| crystal | symmetry | functional | remark | formation energy from the elements [eV per atom] |
|---|---|---|---|---|
| Mo$_3$Te$_4$ | No. 148 | BEEF-vdW | doubtful: it includes the strain energy of another functional's geometry | -0.2 |
| Cu$_3$LiNa$_2$C$_6$ | No. 155 | HSE | doubtful: it includes the strain energy of another functional's geometry | 0.3 |
| CuSrSb | No. 194 | vdW-DF3-opt1 | - | -0.7 |
| SnAu$_4$Ba | No. 216 | PET-OMat-S (machine-learned potential) | - | -0.4 |
| HgTl4P4Te | R3m | AM05 | doubtful: it includes the strain energy of another functional's geometry | 0.1 |
| Al$_4$Ni$_2$AgIr | No. 166 | GGA-PBEsol | - | -0.5 |
| CuBaPSe$_4$ | No. 82 | PBEsol+D3(BJ) | - | -0.6 |
| Rh7Si | Fm-3m | GGA-PBEsol | - | -0.2 |
| Ni$_2$Ge$_3$Si | No. 39 | r²SCAN | - | -0.1 |
| SnGe$_3$S$_4$ | No. 47 | SevenNet-0 (machine-learned potential) | - | -0.2 |
| InAlS2Se | Cmc21 | rev-vdW-DF2 | - | -0.9 |
| Li2C2N2SeS | Pm | HSE | doubtful: it includes the strain energy of another functional's geometry | -0.3 |
| HfAl$_2$MgO$_6$ | No. 164 | SevenNet-l3i5 (machine-learned potential) | doubtful: it includes the strain energy of another functional's geometry | -2.9 |
| Cd$_3$Mg$_3$SSe$_5$ | No. 156 | SCAN | doubtful: it includes the strain energy of another functional's geometry | -1.1 |
| Nb3Mo2Cu | P4/mmm | HSE | - | 0.0 |
| MnGe$_2$SeTe$_2$ | No. 139 | r²SCAN+rVV10 | not the ground state; doubtful: it includes the strain energy of another functional's geometry | -0.2 |
| AlScTe$_3$ | No. 36 | rev-vdW-DF2 | - | -0.8 |
| CuPdAsO | No. 129 | GGA-PBEsol | - | -0.3 |
| C$_{16}$H$_{28}$CuN$_2$O$_2$ | No. 15 | vdW-DF | doubtful: it includes the strain energy of another functional's geometry | -0.2 |
| AgPdSr$_2$ | No. 123 | MACE-MPA-0 (machine-learned potential) | - | -0.4 |
| Pt$_4$Zr$_3$Sb$_4$ | No. 121 | r²SCAN+D3(BJ) | - | -1.0 |
| Ge2Si7C | Imm2 | r²SCAN | - | 0.2 |
| AsNS$_2$Cl$_6$ | No. 71 | rev-vdW-DF2 | - | -0.4 |
| NiB$_2$SiO$_6$ | No. 148 | RPA@r²SCAN | - | -2.4 |